First-principles data

## perovskite CaTiO3 with 1 Bi for Ca and 1 Li for Ca in 8 formula units, lowest arrangement found, stress-free, space group Pm, pseudocubic axes a ≤ b ≤ c
PBEsol on r2SCAN+rVV10 geometries results
remark: not checked against measurements
site-averaged aa component of the Ca Born effective charge tensor: 2.46 e
avg. Ca Born effective charge (BEC, bb component): 2.41 e
average Born effective charge of Ca along the c axis: 2.56 e
site-averaged aa component of the Bi Born effective charge tensor: 4.72 e
avg. Bi Born effective charge (BEC, bb component): 5.04 e
average Born effective charge of Bi along the c axis: 4.58 e